1. Pb2Se4Si (P21/c, no. 14), (001) in-plane biaxial strain of -0.75%: HSE06@PBE theoretical band gap 1.94 eV
2. CoAgAl2 (P4/mmm), -2% biaxial strain in the (001) plane: r²SCAN density of states within about 0.2 eV of the Fermi level 0.256 states/eV per atom, mean Fermi velocity 7.798 10⁵ m/s, spin polarisation near the Fermi level 26.51 %, largest spin moment on one atom 0.616 μB